Within PBEsol, CdZn2STe2 [I-4m2, no. 119] is found to have a lowest optical phonon at the zone centre (negative if imaginary) of 37.25 cm⁻¹.

Within HISS, NbPd [Pmma, no. 51] (fixed VPd cell) is found to have a lowest optical phonon at the zone centre (negative if imaginary) of 72.76 cm⁻¹.

Within GFN1-xTB (tight binding), SnBi2Se2Te2 [R3m, no. 160] ((0001) in-plane biaxial strain of +1.6%) is found to have a lowest optical phonon at the zone centre (negative if imaginary) of 27.23 cm⁻¹.

Pt2SeS [Fmmm] (-0.75% uniaxial strain along [100]) was studied in PET-OMAD-S (machine-learned potential), where its lowest optical phonon at the zone centre (negative if imaginary) equals 54.31 cm⁻¹.

FePdNi [I4mm, no. 107] was studied in PBEsol, where its lowest optical phonon at the zone centre (negative if imaginary) equals 144.2 cm⁻¹.

MgNi [P4/mmm] was studied in HSE06, where its lowest optical phonon at the zone centre (negative if imaginary) equals 267.5 cm⁻¹.

BaCaZn [P4/mmm, no. 123] was studied in PET-MAD-S 1.6 (machine-learned potential), where its lowest optical phonon at the zone centre (negative if imaginary) equals 37.97 cm⁻¹.

CrMn2Ni [P4/mmm, no. 123] (under uniaxial strain of +1.5% in the [100] direction, other dimensions fixed) was studied in PBEsol (remark: doubtful), where its lowest optical phonon at the zone centre (negative if imaginary) equals 183.9 cm⁻¹.

CuAuAg4 [C2/m, no. 12] was studied in PBEsol, where its lowest optical phonon at the zone centre (negative if imaginary) equals 62.58 cm⁻¹.

ZrMoS4 [Pmmn] (+3.6% uniaxial strain along [100], other dimensions held) was studied in r2SCAN+D3(BJ), where its lowest optical phonon at the zone centre (negative if imaginary) equals 25.75 cm⁻¹.

Within r2SCAN, Rh6ZnGaSn4 [P6/mmm, no. 191] is found to have a lowest optical phonon at the zone centre (negative if imaginary) of -104.5 cm⁻¹.

Within PBEsol, HfPtNiCu [Pmmm, no. 47] is found to have a lowest optical phonon at the zone centre (negative if imaginary) of 110.4 cm⁻¹, an electron-phonon coupling constant λ of 0.410 and an electrons' mean free path at 300 K of 4.352 nm.

Within HSE06, VNi2Si3 [P-4m2, no. 115] is found to have a lowest optical phonon at the zone centre (negative if imaginary) of 164.4 cm⁻¹.

Within PBEsol, Sr2HfSe4 [Pbam, no. 55] (fixed Sr2HfS4 cell) is found to have a lowest optical phonon at the zone centre (negative if imaginary) of 32.30 cm⁻¹.

γ-Ge3N4 [Fd-3m] (-2% uniaxial strain along [001]) was studied in HSE06, where its lowest optical phonon at the zone centre (negative if imaginary) equals 148.5 cm⁻¹.

Cu3Sn [P6_3/mmc, no. 194] ((11-20) in-plane biaxial strain of +1.5%) was studied in PET-MAD-S 1.6 (machine-learned potential), where its lowest optical phonon at the zone centre (negative if imaginary) equals 69.47 cm⁻¹.